Simulation summary

| Crystal | Case | Functional | Remark | Length of the shortest adsorbate-to-surface As-Rh bond [angstrom] |
|---|---|---|---|---|
| Rh(111) with adsorbed AsH3 and no other surface species or termination layer | non-dissociative adsorption, θ = 1.01 nm⁻² | vdW-DF2 | at best metastable, as a reacted form is lower in r2SCAN+rVV10 | 2.46 |